Simulation summary

When a single N-for-O substitution in a low-density model of amorphous InGaZnO4 at 5.53 g/cm³ (oxygen site, original nearest neighbors: Zn 1.98 Å, In 2.15 Å, In 2.40 Å, In 2.40 Å) is calculated with DD-PBE0 (remark: a learned potential made the glass; not checked against measurements, and a related check on crystals missed; one site in one model), the E_CBM - E(+1/-1) is 0.77 eV and the E(+1/-1) - E_VBM is 2.90 eV.